Computed values

RuTi in #221, Zn diffusing by the vacancy mechanism, on Ti's site, paired with a vacancy of Ti by DFT-r2SCAN => Bader charge of Zn (at the transition state) 0.17 e, magnetic moment of Zn (at the transition state) 0 μB, relaxation volume (at the transition state) -2.6 Å³, shortest Zn-Ru distance (at the transition state) 2.68 Å, shortest Zn-Ti distance (at the transition state) 2.97 Å
fluorinated ZnO(10-10) surface of wurtzite, 11.9 F per nm², surface Zn atom (bonded to 2 F and 2 O, and to Cl of the adsorbate; 1.3 Å below the adsorbate-free surface's top heavy atom) beside reacted TiCl4 (split into Cl3Ti (on F, O and Zn) and Cl (on Zn)), coverage 0.75 per nm² by r2SCAN on r2SCAN+rVV10 geometries (remark: the surface is metastable, as it has a lower form; other products may be lower) => Bader charge of Zn (ground state) 1.38 e, Bader charge of Zn (with the core hole, counting its charge) 1.96 e
c-In2O3, Al-Zn pair (Al_In–Zn_In), charge -1, on the In site with 6 O at 2.18 Å and the In site with 6 O at 2.13 to 2.23 Å, atom: Zn with 6 O at 2.06 to 2.35 Å, part of the defect by DFT-r2SCAN => Bader charge of Zn (ground state) 1.35 e
Mo2C in #60, Zn interstitial (Zn_i) by DFT-r2SCAN => Bader charge of Zn -0.19 e, magnetic moment of Zn 0 μB, relaxation volume 13.8 Å³, shortest Zn-C distance 2.34 Å, shortest Zn-Mo distance 2.36 Å
Zn substituting for Ta in amorphous TaB2, mean over sites by DFT-r2SCAN (remark: a learned potential made the glass) => Bader charge of Zn 0.59 e, Bader volume of Zn 10.6 Å³, magnetic moment of Zn 0 μB, distance from Zn to its nearest atom 2.17 Å